DFT results

formula	system	functional	d(Re–O, ligand alcohol) [Å]	Re–O(carboxyl) bond length [Å]	d_min(Re=O) [Å]	longest Re=O_oxo separation [Å]	Re–O(H2O) bond length [Å]
aqueous [ReO3(C4H5O6)(H2O)]	distorted octahedral, singlet, ligand bound by 1 alcohol O and 1 carboxyl O, protonated at alcohol O and carboxyl O ×2; ligand, in any protonation state: L-tartrate	B3LYP-D4/C-PCM with no outer waters	1.996	2.324	1.714	1.724	2.305